SevenNet-l3i5+D3(BJ) (machine-learned potential) run on SnZrHfS₆ [R3] (remark: without LO-TO splitting) finished: highest zone-center phonon frequency = 326 cm⁻¹
HSE06 run on Ga₄InCuSe₈ [P4̄2m], neutral hydrogen in an interstitial position, 28-atom cell, μ_i = μ_i(pure element) (remark: doubtful: it includes the strain energy of another functional's geometry) finished: formation energy = 1.74 eV
r2SCAN run on AlCu₆Li [Amm2] finished: volume = 11.9 Å³ per atom
mTASK run on Hg₂Cd₂MgSe₅(100) surface [I4̄m2], 8.6-Å-thick slab finished: electron affinity = 3.90 eV